compound, case, method, remark, result
"O-deficient site (V_O) with 2 F added, close to the a-La2O3/a-HfO2 interface", "z = 0.5 Å into amorphous HfO2, with z = 0 at interface 1", HISS, one site in one model; includes a wider rearrangement of the stack; not checked against measurements, "total energy gain from adding 2 free F atoms, charge state 0 throughout 13.47 eV; E_b relative to 2 free F atoms (positive if bound), E_F at the CBM of a-La2O3 12.66 eV"
O vacancy with added 2 F near the interface of SiO2 on Si(001) (model 2), "z = 5.2 Å into amorphous SiO2, with z = 0 at interface 1", DFT-r2SCAN, one site in one model; not checked against measurements, "total energy gain from adding 2 free F atoms, charge state 0 throughout 11.67 eV; binding energy relative to 2 free F atoms (positive if bound), Fermi level at the VBM of Si 11.67 eV; binding energy relative to 2 free F atoms (positive if bound), Fermi level at mid-gap of Si 11.67 eV; E_bind (positive = bound) referenced to 2 F atoms in vacuum, E_F = E_C of Si 11.67 eV"
arsenic vacancy with 2 added fluorine atoms near the interface of Al2O3 on Ga-terminated GaAs(001), "1.7 Å deep in GaAs, from interface 1 at its cation-terminated top (001) face bordering Al2O3", HISS, one site in one model; the defect moves or rebonds away from this site; includes a wider rearrangement of the stack; not checked against measurements, "total energy gain from adding 2 free F atoms, charge state 0 throughout 9.97 eV"